Simulation summary

- Sn12Y20C (P2/m): r²SCAN states at the Fermi level per eV per atom of its element (Y 4d) 0.71, states at the Fermi level per eV per atom of its element (Sn 5s) 0.007, states at the Fermi level per eV per atom of its element (Sn 5p) 0.093, states at the Fermi level per eV per atom of its element (C 2p) 0.12
- CrNaCs2O4 (P2_1): r2SCAN+U shifted to the HSE06 gap refractive index at 589 nm (at 28° from a) 1.84, refractive index at 589 nm (at 31° from c) 1.89, refractive index at 589 nm (along b) 1.89